Within DFT (r2SCAN), monoclinic KNaNb$_2$O$_6$ (potassium sodium niobate) in Pm ((001) plane strained biaxially by -2.25%, remaining dimensions unchanged) (remark: without LO-TO splitting) is found to have an ω$_{max}$(Γ) of 904 cm⁻¹.
Within PET-OMAD-S (machine-learned potential), ZnGa3Ge4 in Imm2 (remark: doubtful: it relaxed to a cell whose proportions differ from the given one's by over 8%; without LO-TO splitting) is found to have an ω$_{max}$(Γ) of 176 cm⁻¹.
Within DFT (r2SCAN), InGa2AlAs4 in Pmm2 (-1.6% biaxial strain in the (001) plane) (remark: without LO-TO splitting) is found to have an ω$_{max}$(Γ) of 383 cm⁻¹.
tetragonal Al$_3$Cu$_2$Pd in P4/mmm was studied in DFT-PBEsol (remark: without LO-TO splitting), where its ω$_{max}$(Γ) equals 335 cm⁻¹.
monoclinic Hg$_2$Ge$_2$P$_3$Sb in C2 (same cell size and shape as Cd$_2$Ge$_2$P$_3$Sb) was studied in DFT-PBEsol (remark: without LO-TO splitting), where its ω$_{max}$(Γ) equals 359 cm⁻¹.
Cu5AgSi in P4/mmm was studied in HISS (remark: doubtful: it relaxed to a cell whose proportions differ from the given one's by over 8%; without LO-TO splitting), where its ω$_{max}$(Γ) equals 337 cm⁻¹.
NiAu2CuSn2 in Immm (at 4 GPa) was studied in DFT (r2SCAN) (remark: without LO-TO splitting), where its ω$_{max}$(Γ) equals 200 cm⁻¹.
Within r²SCAN+D3(BJ), Cu2MoBr6 in R-3 (+2.4% biaxial strain in the (0001) plane, other dimensions held) (remark: without LO-TO splitting) is found to have an ω$_{max}$(Γ) of 218 cm⁻¹.
Within DFT (r2SCAN), orthorhombic InAsO$_4$ (indium arsenate) in Cmcm (remark: without LO-TO splitting) is found to have an ω$_{max}$(Γ) of 912 cm⁻¹.
tetragonal HfAgBaNaSe$_4$ in I$\bar{4}$ was studied in SevenNet-0 (machine-learned potential) (remark: without LO-TO splitting), where its ω$_{max}$(Γ) equals 210 cm⁻¹.
trigonal NaCsPH in P3m1 (P = 3 GPa) was studied in PBEsol+D4 (remark: without LO-TO splitting), where its ω$_{max}$(Γ) equals 2140 cm⁻¹.
Within PET-MAD-S 1.6 (machine-learned potential), rhombohedral ZrYPSe in R3m (remark: without LO-TO splitting) is found to have an ω$_{max}$(Γ) of 354 cm⁻¹.